We ran r²SCAN molecular dynamics on the recoil ejection of SiHCl2 from the surface of hydrogen-terminated Si0.5Ge0.5 (100)-(2×1) with singly capped dimer atoms, modified by adding 4.9 × 10¹⁴ cm⁻² of HCl (recoil: 2.918 eV to whole SiHCl2, direction: outward normal, surface attachment: 1 Si-Ge bond, depth of group's Si below highest atom: 2.42 Å, cell: 1.22 nm², temperature: 0 K, one trajectory) (remark: may be off, as the trajectory didn't conserve energy well) and found that its restoring force on SiHCl2 at 22.79 fs is 1.54 eV/Å, its restoring force on SiHCl2 at 49.19 fs is 1.65 eV/Å, its restoring force on SiHCl2 at 82.19 fs is 1.41 eV/Å, its restoring force on SiHCl2 at 132.79 fs is 0.61 eV/Å, its restoring force on SiHCl2 at 220.79 fs is 0.19 eV/Å and its restoring force on SiHCl2 at 352.79 fs is 0.08 eV/Å.
We ran r²SCAN molecular dynamics on the recoil ejection of SiHCl2 from the surface of H-passivated Si(111) (initially one H per top-layer Si) with HCl added at a coverage of 5.2 nm⁻² (COM kick to SiHCl2 along the outward normal, E_recoil = 4.954 eV, 1 Si-Si bond to slab, group's Si at depth 2.82 Å from topmost atom, A_cell = 1.15 nm², T = 0 K, one run) and found that its restoring force on SiHCl2 at 346.19 fs is 0.02 eV/Å and its restoring force on SiHCl2 at 477.92 fs is 0.02 eV/Å.